| formula | space group | case | theory | remark | result |
|---|---|---|---|---|---|
| La2Si3O9 | C2/m | (100) surface, ending in O over LaO, from the bulk band edges | HSE06 | - | E$_{vac}$ − E$_{CBM}$ 0.72 eV |
| zinc-blende ZnS | No. 216 | vacant sulfur site | r2SCAN with HSE06 band edges | - | emission linewidth at 300 K for hole capture by the +1 charge state 0.60 eV |
| D024 ZrPd$_{3}$ | No. 194 | dilute limit of Ir doping | r2SCAN | it replaces Pd; with a chemical potential of -1.0 eV for the replaced atom | dissolution energy from the elemental solute -1.03 eV |
| cubic La$_{3}$YO$_{6}$ | No. 206 | lanthanum interstitial | r2SCAN with HSE06 band edges | further charges may be stable | no. of unpaired electrons for defect charge +3 0.00; no. of unpaired electrons for defect charge +2 1 |